crystal & symmetry & case & functional & remark & defect formation energy [eV] \\
\hline
Ti2AlC & P63/mmc & neutral Al vacancy, removed Al referred to the pure element & RPBE on rescaled r2SCAN geometries & not checked against measurements & 2.76 \\
NiSi & Pnma, No. 62 & V_{Si}^0, referenced to elemental Si & r2SCAN+rVV10 on rescaled r2SCAN geometries & not checked against measurements & 1.82 \\
Ti2CN & I41/amd, No. 141 & V_{C}^0, reconstructed defect, one nitrogen atom vacating its site to become an antisite on the carbon sublattice, elemental reference state for the missing C & RPBE on rescaled r2SCAN geometries & not checked against measurements & 0.80 \\
Ti2N & P42/mnm, No. 136 & V_{Ti}^0, referenced to elemental Ti & RPBE on rescaled r2SCAN geometries & not checked against measurements & 3.44 \\
OsAl & Pm-3m & neutral Os vacancy, removed Os referred to the pure element & RPBE on rescaled r2SCAN geometries & not checked against measurements & 1.30 \\
TiAlN2 & I41/amd & neutral Ti vacancy, reconstructed, with one Al atom moved from its own site to a site of Ti, removed Ti referred to the pure element & r2SCAN meta-GGA & not checked against measurements & 2.19 \\
Ta2C & P-3m1, No. 164 & V_{C}^0, referenced to elemental C & r2SCAN+rVV10 on rescaled r2SCAN geometries & not checked against measurements & 3.63 \\
RuO2 & P42/mnm, No. 136 & V_{O}^0, referenced to elemental O & RPBE on rescaled r2SCAN geometries & not checked against measurements; run without spin, though r2SCAN would give the crystal moments & 3.19 \\